## V6AuGa (Pm-3, #200)
DFT-r2SCAN results
largest magnetic moment from the spin density integrated over an atomic sphere: 1.09 μ_B

## RbUI2Br8 (P-1, #2)
r2SCAN+rVV10 results
largest magnetic moment from the spin density integrated over an atomic sphere: 1.20 μ_B

## BaCaNiF7 (P2_1/c, #14)
r2SCAN+U results
largest magnetic moment from the spin density integrated over an atomic sphere: 0.91 μ_B
mean spin-splitting energy over the uppermost 1 eV of the occupied bands: 0.006 eV
average spin splitting within 1 eV above the conduction band minimum: 0.002 eV

## NiRuSbO6 (P-31c)
r2SCAN+U results
largest magnetic moment from the spin density integrated over an atomic sphere: 1.73 μ_B
relative energy of the lowest-lying non-altermagnetic spin structure (lowest altermagnet taken as zero): -26 meV per magnetic atom

## Cu2Cr3TaS8 (Pmna, #53)
DFT-r2SCAN results
largest magnetic moment from the spin density integrated over an atomic sphere: 2.74 μ_B
relative energy of the lowest-lying non-altermagnetic spin structure (lowest altermagnet taken as zero): -11 meV per magnetic atom

## CrRh2Ir (Ama2, #40)
DFT-r2SCAN results
largest magnetic moment from the spin density integrated over an atomic sphere: 2.40 μ_B
relative energy of the lowest-lying non-altermagnetic spin structure (lowest altermagnet taken as zero): -32 meV per magnetic atom

## Mn2Hf3S8 (C2/m)
DFT-r2SCAN results
largest magnetic moment from the spin density integrated over an atomic sphere: 4.23 μ_B

## NiRuPt2 (Pmmm, #47)
DFT-r2SCAN results
largest magnetic moment from the spin density integrated over an atomic sphere: 1.04 μ_B

## Ti3Rh (Immm)
DFT-r2SCAN results
largest magnetic moment from the spin density integrated over an atomic sphere: 0.24 μ_B

## Cr3PtB3 (Cmcm)
DFT-r2SCAN results
largest magnetic moment from the spin density integrated over an atomic sphere: 2.41 μ_B
relative energy of the lowest-lying non-altermagnetic spin structure (lowest altermagnet taken as zero): -119 meV per magnetic atom

## Ti5CoPd4 (Pmm2, #25)
DFT-r2SCAN results
largest magnetic moment from the spin density integrated over an atomic sphere: 1.45 μ_B

## K11LiMn4O16 (I-42m, #121)
r2SCAN+U results
largest magnetic moment from the spin density integrated over an atomic sphere: 1.54 μ_B
mean spin-splitting energy over the uppermost 1 eV of the occupied bands: 0.009 eV
average spin splitting within 1 eV above the conduction band minimum: 0.007 eV